[DFT (r2SCAN)] amorphous InGaZnO₄ quenched at 3 K/ps, O atom (of those within 4 Å) whose 1s level changes most at an O vacancy holding one H (charge +1) (remark: such values missed their lab check; a learned potential made the glass; some sites include a lasting rearrangement of the glass): mean magnitude of the ¹⁷O quadrupolar coupling constant C_Q over 21 sites = 3.64 MHz, minimum magnitude of the ¹⁷O quadrupolar coupling constant C_Q over 21 sites = 1.83 MHz, 21-site maximum of the magnitude of C_Q = eQV_zz/h for O-17 = 6.28 MHz, 1σ scatter of absolute ¹⁷O C_Q values over 21 sites = 1.22 MHz, unsigned ¹⁷O QCC (C_Q), avg. of the 3 O(2 In, 1 Ga) sites = 3.77 MHz, unsigned ¹⁷O QCC (C_Q), avg. of the 3 O(1 In, 2 Ga) sites = 5.03 MHz